At the BEEF-vdW on rev-vdW-DF2 geometries level, an ordered monolayer of the sulfonic acid C10H5F17O3S (R-SO3H → RSO3* + ½ H2, R = 1H,1H,2H,2H-perfluorodecyl) on Pt(111) (clean surface) (remark: this kind of calculation missed its lab check; at one density or more, includes a rearrangement of the surface) shows a packing density with the lowest energy per molecule (out of 2.5, 3 and 3.75) of 2.50 molecules/nm².
According to RPBE + harmonic transition-state theory on rescaled rev-vdW-DF2 geometries and vibrations, outward hopping of atomic H at the Cu(100) facet (outward hop (≤2.15 Å deep → surface) of the weakest-bound H from a 15.4 nm⁻² layer (9 per cell), most stable site to most stable site, other adatoms kept on the surface, no tunneling correction) (remark: not checked against measurements; a host atom moved far off its site; metastable, as a structure with another adatom moved lies lower; rough, as the saddle is mainly a motion of other atoms; the saddle leads to a state with another adatom moved) has a log10 of the rate constant in s⁻¹ (200 °C) of 8.3, a log10 of the rate constant in s⁻¹ (300 °C) of 9.1 and a log10 of the rate constant in s⁻¹ (400 °C) of 9.7.
According to PBE0-D3(BJ) on r2SCAN+rVV10 geometries, the reaction Si-C + CH3OH → Si-OCH3 + H-C of one molecule with one Si-C bond in OSG (SiCOH) with a Si-CH2-Si to Si-O-Si ratio of 1:3 (Si32C16O48H32 cell) (for one 1.86 Å Si–C bond selected for low transition-state energy, attacked Si coordinated by 3 O and 1 C, leaving C by 2 H and 2 Si, at 110°, 110° and 112° to the breaking bond) (remark: barely checked against measurements; the glass is a bond-switching model; probably about 0.2 eV too low, to judge by coupled cluster on molecules) has a transition-state energy (relative to the free gas and the empty glass) of 1.34 eV and an activation barrier (from the molecule's lowest state beside the bond) of 1.81 eV.
At the HSE06 hybrid DFT level, Ge on Y's site next to N on O's site in cubic Y2O3 (space group Ia-3) (charge +1, spin 1/2, on the Y site with 6 O at a mean 2.28 Å, about C1 symmetry, nucleus: O with 4 Y at 2.22 to 2.36 Å, 3.16 Å from the atom with the most spin) shows an isotropic ¹⁷O hyperfine coupling a of -5.43 MHz, an axial ¹⁷O hyperfine coupling b (A∥ = a + 2b) of -3.09 MHz, a quadrupole coupling eQVzz/h of ¹⁷O of 0.87 MHz, a field-gradient asymmetry η of 0.48, a net spin on the atom (in its Voronoi cell) of 0.018 electrons and a net s spin on the atom (in its PAW sphere) of 0.001 electrons.
At the r2SCAN+rVV10 on r2SCAN geometries level, Mo interstitial in a-TeO2 (averaged over the lowest-energy site in each cell) (remark: not checked against measurements; a learned potential made the glass) shows a transition level above valence band (+6/+5) of 1.11 eV.
At the r2SCAN+rVV10 level, the band of the rock of CH3 bonded to C (mixed with the rock of CH2 bonded to C and N; the lower in wavenumber of 2 such; 2 modes per cell) at the reacting site after the step N-H* + Hf(NEtMe)4 → N-Hf(NEtMe)3* + HNEtMe on dimerized Si(100)-(2×1) slab with one Si–NH2 and one Si–H bond per dimer (all Si–NH2 on the same side of the row) (1.2 nm² per periodic cell) (remark: the product may have lower forms) shows a share of the named motion in the band of 47 %.
According to HSE06 hybrid DFT, an O vacancy neighboring a Ta dopant on a Zr site in m-ZrO2 (charge 0, spin 1/2, on the O site with 4 Zr at a mean 2.21 Å, about C1 symmetry, nucleus: Zr with 7 O at 2.04 to 2.27 Å, 3.58 Å from the atom with the most spin) (remark: not checked against measurements) has a quadrupole coupling eQVzz/h of ⁹¹Zr of -22.2 MHz and a field-gradient asymmetry η of 0.62.
According to HSE06 + one-dimensional multiphonon theory, the H interstitial neighboring a Nb dopant on a Hf site in baddeleyite-type HfO2 (total magnetization (μB): 1 for q = +1, 0 for q = 0, metastable minimum for q = +1) (remark: a lower electronic state was found; one vibration describes it poorly; near or past the s-wave limit, so it only shows fast capture; such values missed their lab check badly, and real capture can be far faster) has a direct multiphonon capture cross-section at 300 K (electron capture at charge +1) of 1.2e-12 cm², a direct multiphonon capture cross-section at 150 K (electron capture at charge +1) of 2.4e-12 cm², a direct multiphonon capture cross-section at 450 K (electron capture at charge +1) of 7.6e-13 cm², a direct multiphonon capture coefficient at 300 K (electron capture at charge +1) of 1.1e-05 cm³/s and an activation energy of the capture cross-section near 300 K (electron capture at charge +1) of -0.03 eV.
At the r2SCAN molecular dynamics level, one impact of a neutral 5 eV Cl atom on amorphous SiO2 surface with a free OH density of 1.4 nm⁻² (incident along the normal, aimed at a point 0.1 Å from the highest Si atom, on a line that passes 1.28 Å from O at the top and 1.96 Å from H 0.1 Å above the top, slab at 0 K) (remark: not checked against measurements; one trajectory, not a mean; a learned potential made the glass) shows a number of the slab's bonds left broken of 0.00.
At the RPBE + dilute-defect thermodynamics level, Al6Re (space group Cmcm) (0.2 at.% Re-rich) (remark: the same calculation in r2SCAN missed its lab check on diffusion in compounds) shows an effective activation energy at 300 °C of diffusion by the Al vacancy, formation plus migration (along c) of 1.24 eV and an effective activation energy at 300 °C of diffusion by the Al interstitial, formation plus migration (along c) of 2.00 eV.
At the HSE06-D3(BJ) on r2SCAN+rVV10 geometries level, a parallel bilayer of CdI2-type ZnBr2 on PtSe2 midway between AbC AbC and AbC BcA stacking (stacking notation starts at the bottom, capitals mark anions, common in-plane lattice imposed on the layers) (remark: not checked against measurements; sensitive to the layer spacing, which this method didn't relax) shows an energy relative to AbC AbC stacking of 21.42 meV per unit cell.
At the DFT (PBEsol) level, the band of the symmetric Mo-Cl stretch of Cl bonded to three Mo (mixed with the symmetric W-Cl stretch of Cl bonded to Mo and W; one mode per cell) at the reacting site before the step WCl4* → WCl3* + Cl* (earlier: WCl5 dissociates at its bond to Cl) on bare (110)-oriented Mo (1.1 nm² per periodic cell) shows a mean length of the stretching bonds of 2.464 Å.
At the B3LYP-D4/C-PCM with 12 explicit outer waters level, the aqueous [Cr(CH3N5)2(OH)2(H2O)2]⁺ ion (octahedral, quartet, ligand bound by 2 ring N, protonated at ring N ×2; ligand, in any protonation state: 5-aminotetrazolate) shows a mean bond length from Cr to the ligand's ring N of 2.103 Å, a mean bond length from Cr to hydroxide of 1.927 Å, a mean bond length from Cr to water of 2.026 Å, a number of hydrogen bonds donated to the outer waters of 6 and a number of hydrogen bonds accepted from the outer waters of 4.
At the rev-vdW-DF2 level, the reaction Rh(Me-amd)(CO)2* → Rh(CH3NC(CH3)NCH2)(CO)2* + H* on Rh(111) precovered with 10.2 H per nm² (1.57 nm² cell, Me-amd: N,N'-dimethylacetamidinate) shows a C-H distance in the transition state (breaking bond) of 1.60 Å, a magnitude of the transition state's imaginary frequency (rigid slab) of 810 cm-1, a net Bader charge on the adsorbate in the transition state of -0.06 e and a zero-point correction to the forward barrier of -0.18 eV.
According to r2SCAN+rVV10, monoclinic (P21/c) HfO2 with Sr on 6.25% of the cation sites and Mo on 6.25% of the cation sites (stress-free, one quasi-random Hf28Sr2Mo2O64 cell) (remark: not checked against measurements) has a Hill bulk modulus of 155 GPa and a Hill shear modulus of 88 GPa.
At the r2SCAN meta-GGA level, an O atom (bonded to 3 In and 1 Zn; 3.27 Å from the defect) at an O vacancy holding one H (charge -1; as H on metal; the missing O was bonded to 4 In; nearest metals In at 2.0 Å, In at 2.2 Å, In at 2.3 Å, In at 2.6 Å and Zn at 3.5 Å) in In-Zn-O in the amorphous phase (In:Zn at. ratio 2:1) (remark: such values missed their lab check; a learned potential made the glass; it may ionize in a larger cell; metals trap two of the electrons, and in HSE06 such forms are almost never as stable as charge +1; the sign means little, as η is near 1) shows a quadrupole coupling C_Q of ¹⁷O of 1.63 MHz and a field-gradient asymmetry η of 0.96.